Computed values

According to r2SCAN+rVV10, GeSc2STe3 (R3m) (biaxially strained by -0.5% in the (0001) plane) has a lowest zone-centre optic mode frequency (negative when imaginary) of 35.58 cm⁻¹.

According to HSE12s, D022 titanium trialuminide (I4/mmm) has a lowest zone-centre optic mode frequency (negative when imaginary) of 211.5 cm⁻¹.

According to DFT-LDA, Mg2V2I3Br5 (Cm) (remark: not the ground state; doubtful: it includes the strain energy of another functional's geometry) has a mixing energy relative to MgVI4 and MgVBr4 in the P2/m structure of 8.775 meV/atom.

According to GGA-PBEsol, Ag2ZnSiS2Se2 (Fmm2) (on the lattice of Ag2ZnGeS2Se2) has a lowest zone-centre optic mode frequency (negative when imaginary) of 43.19 cm⁻¹.

According to DFT-LDA, CoPtGe (F-43m) (on the lattice of RhPtGe) (remark: doubtful) has a net spin moment of 0.00 μB per atom.

According to AFQMC, SnSrRb2S4 (I-42m) has a cohesive energy (E_coh) of 3.744 eV/atom.

At the DFT-LDA level, Hf2CN (Pmma) shows an electronic density of states near the Fermi level (within about 0.2 eV) of 0.364 states/eV per atom.

According to PET-OMat-S (machine-learned potential), Al2Ga3N4P (Cm) (biaxially strained by +1% in the (010) plane) has an average volume per atom of 12.9 Å³/atom.

According to GGA-PBEsol, Ga2AlAu3O6 (C2/m) has a θD from the mean sound velocity of 371.0 K.

According to GGA-PBEsol, Ta3TiRh4 (I4/mmm) has an electronic density of states near the Fermi level (within about 0.2 eV) of 0.862 states/eV per atom, a shear modulus (VRH average) of 83.37 GPa, a modulus of elasticity (Hill average) of 224.9 GPa, a C11 of 375.1 GPa, a C12 of 153.9 GPa and a C13 of 196.5 GPa.

According to r²SCAN, Zn2AgY3 (P4/mmm) has a bulk resistivity at room temperature of 47.0 μΩ cm.

At the PBEsol+SOC level, AlInMn (P42/mmc) (remark: not the ground state) shows an electronic density of states near the Fermi level (within about 0.2 eV) of 0.523 states/eV per atom, a maximum local spin moment of 1.820 Bohr magnetons and a largest orbital moment magnitude on any atom of 0.008 Bohr magnetons.

According to DFT-LDA, RbK3O2 (P-4m2) has an effective mass of electrons of 0.39 m₀.

At the SevenNet-l3i5 (machine-learned potential) level, Mn3MoGe2C2 (P3m1) (remark: without LO-TO splitting) shows a highest phonon wavenumber at q = 0 (without LO–TO splitting) of 569 cm⁻¹.

According to SevenNet-0 (machine-learned potential), CaSnS2 (P4/mmm) (-3% biaxial strain in the (001) plane) has an E(ε) − E(0) of 15.80 meV/atom and an average in-plane stress (σxx + σyy)/2 (tensile > 0) of -3.760 GPa.

At the GGA-PBEsol level, AlCd2LiSe4 (I-4) (remark: without LO-TO splitting) shows a highest phonon wavenumber at q = 0 (without LO–TO splitting) of 369 cm⁻¹.